Computed values

Al2GaP3 (P3m1), neutral Al-on-P antisite (next to 4 Al), 24-atom cell by PBE -> calculated gap between filled and empty levels 0.000 eV